DFT results

Q: What does PBEsol give for a freestanding sheet of GaTe?
A: The CBM effective mass is 0.27 m_0.

Q: What does r²SCAN+rVV10 give for Zn3CdSTe3 (space group Pmm2, orthorhombic)?
A: The CBM effective mass is 0.12 m_0.

Q: What does PBE give for AuNaTe4 (space group P2/c)?
A: The CBM effective mass is 0.35 m_0.

Q: What does PBEsol give for TaScO4 (space group P2_1/c, monoclinic)?
A: The CBM effective mass is 1.36 m_0.

Task: estimate the PBE+U result for SnHfSr2O6 (space group P4/m, tetragonal).
Answer: CBM effective mass 0.46 m_0

Q: What does PBEsol give for TaLuO4 (space group I4_1/amd, tetragonal)?
A: The CBM effective mass is 0.54 m_0.

Task: estimate the r²SCAN result for GeZrO4 (space group Cmmm).
Answer: CBM effective mass 0.40 m_0

Q: What does PBEsol give for SnTiHfSiO8 (space group I-4m2, tetragonal) (under an applied pressure of 4 GPa)?
A: The CBM effective mass is 2.10 m_0.

Task: estimate the MS2 result for Ga4ZnCdO8 (space group F-43m, cubic).
Answer: CBM effective mass 0.21 m_0

Task: estimate the r²SCAN result for Ti5SiN8 (space group F-43m, cubic) (+2% (001) biaxial strain, out-of-plane dimension fixed).
Answer: CBM effective mass 0.33 m_0

Q: What does PBEsol give for AlScO3 (space group R-3c, rhombohedral) (under an applied pressure of 5 GPa)?
A: The CBM effective mass is 2.06 m_0.

Q: What does PBEsol give for Al4PAs3 (space group Pmm2, orthorhombic) (+3% (001) biaxial strain, out-of-plane dimension fixed) (remark: doubtful)?
A: The CBM effective mass is 0.32 m_0.

Task: estimate the GFN1-xTB (tight binding) result for GeSi2 (space group P-3m1) (+1% biaxial strain in the (0001) plane).
Answer: CBM effective mass 0.32 m_0

Q: What does LDA give for Mg2CdSn5Se8 (space group Pm)?
A: The CBM effective mass is 0.26 m_0.

Q: What does mBJ give for Co2MgO3 (space group P3m1, trigonal)?
A: The CBM effective mass is 0.40 m_0.

Task: estimate the PBEsol result for monoclinic AlGaO3 (uniaxial strain ∥ [100]: +1.6%).
Answer: CBM effective mass 0.31 m_0